[rev-vdW-DF2//r²SCAN+rVV10] H-covered Si(001)-(2×1) with rebonded SB step edges, apart from the reacting sites, reaction Si(SiH3)4(g) → Si(SiH3)3* + SiH3* (dissociative adsorption) at two neighbouring rebonded atoms at a step's foot (bare Si and bare Si), surface cell area 4.73 nm² (remark: r2SCAN+rVV10 missed its lab check on barriers; a barrierless path may exist): activation barrier (from the adsorbed state) = 0.38 eV, transition-state energy (relative to the separated reactants) = -0.36 eV, reverse barrier = 2.52 eV, overall barrier (largest rise from any state to a later one) = 0.38 eV
[RPBE//r²SCAN+rVV10] silanol-terminated alpha-cristobalite SiO₂ (101) surface, 4.9 OH nm⁻², all single silanols, etch step (*CH2)2(*O)SiF + HF(g) + HF(g) → (*CH2)(*O)SiF2 + *CH3 + HF(g) (HF breaking the Si-C back bond, with a second HF as the proton's relay; CH2 in place of two of the site's O neighbours), surface unit cell of 1.63 nm² (remark: r2SCAN+rVV10 missed its lab check on barriers): activation barrier (from the adsorbed state) = 2.63 eV, transition-state energy (relative to the separated reactants) = 1.97 eV, reverse barrier (from the adsorbed products) = 2.38 eV
[ωB97M-V//r²SCAN+rVV10] chlorine-covered silicon (001) 2×1 surface, reaction SiH4(g) + Cl* → H* + SiH3Cl(g) (exchange with a surface group; the two bonds swap partners) at a surface Ge atom next to Si, surface cell area 2.36 nm² (remark: not checked against measurements; other bonds change too): activation barrier (from the adsorbed state) = 1.36 eV, transition-state energy (relative to the separated reactants) = 1.20 eV, reverse barrier (from the adsorbed products) = 1.53 eV
[HSE06-D3(BJ)//r²SCAN+rVV10] (0001) surface of β-Si₃N₄ terminated by NH₂ (6.0 nm⁻²) and NH (6.0 nm⁻²), etch step (*N)2(*NH)Si(CF3) + HF(g) → (*N)2SiF(CF3) + *NH2 (HF breaking the Si-N back bond (to *NH)), 1.50 nm² supercell (remark: r2SCAN+rVV10 missed its lab check on barriers; a higher saddle may lie on the way): activation barrier (from the adsorbed state) = 2.01 eV, transition-state energy (relative to the separated reactants) = 1.40 eV, reverse barrier (from an intermediate) = 0.49 eV